substitutional C on the O site in the TiN(111)/m-HfO2(001)/TiN(111) metal–insulator–metal stack, 1.4 Å from the outermost atomic plane of the electrode at interface 1, coordinated by 2 Hf and 1 Ti, 6.3×10¹³ cm⁻² / LAK (remark: one site in one model; the defect moves or rebonds away from this site) / number of Bader electrons that the electrode gains from the defect -0.85 / Bader charge of the C atom -2.17 e